Task: estimate the DFT-HSE06 result for ScInSSe (R3m, No. 160).
Answer: calculated band gap 0.49 eV

Q: What does DFT-r2SCAN give for AgSn (Cmcm, No. 63)?
A: The volume is 22.2 Å³/atom.

Q: What does DFT-PBEsol give for MgCd2Te3 (Pm, No. 6)?
A: The highest zone-centre vibration of the computed cell is 256.5 cm⁻¹ and the energy of mixing from MgTe and CdTe in the R3m structure is 2.052 meV/atom.

Q: What does DFT-PBEsol give for ScGaN2 (C2/m, No. 12) (lattice fixed to that of ScInN2)?
A: The mean distance to the nearest neighbour is 2.195 Å and the mean distance from the Ga site to its 6 nearest neighbours is 2.261 Å.

Task: estimate the SevenNet-0 (machine-learned potential) result for RbYIn2I6 (R3, No. 146) (remark: without LO-TO splitting).
Answer: highest zone-center phonon frequency 129 cm-1

Task: estimate the PBEsol+DMFT result for NiAu (P4/nmm, No. 129) (external pressure of 2 GPa).
Answer: calculated band gap 0.00 eV

Q: What does r2SCAN0 give for gallium(III) arsenide (P4_2/mnm, No. 136) (under biaxial strain of +3.6% in the (001) plane)?
A: The calculated smallest direct gap is 1.643 eV.
Experimentally, unstrained GaAs (ZnS type, F-43m) has a band gap of 1.35 eV (298 K).

Q: What does DFT (LDA) give for CaMg3 (Fm-3m, No. 225)?
A: The density of states within about 0.2 eV of the Fermi level is 0.580 states/eV per atom and the mean Fermi velocity is 6.069 10⁵ m/s.

Task: estimate the SevenNet-l3i5+D3(BJ) (machine-learned potential) result for 2H-tungsten diselenide (P6_3/mmc, No. 194) (applied [1-100]–[11-20] shear of +6.75%).
Answer: lowest optical phonon at the zone centre (negative if imaginary) 15.24 cm⁻¹

Q: What does DFT-HSE06 give for Ba2EuCaMg2 (I4/mmm, No. 139) (remark: not the ground state)?
A: The volume is 44.1 Å³/atom.

Task: estimate the DFT-r2SCAN result for GaAlPSb (P-4m2) (at 1.5 GPa).
Answer: volume 24.0 Å³/atom

Q: What does DFT-PBEsol give for Pd7Tl (I4/mmm, No. 139)?
A: The volume is 15.3 Å³/atom.